Computed values

When HfS2Br2 in C2/m, No. 12 is calculated with PET-OMAD-S+D3(BJ) (machine-learned potential), the volume is 23.6 Å³/atom.
We ran PBEsol on Ta2Ca3NaO9 in P-3m1, No. 164 and found that its volume is 13.1 Å³/atom.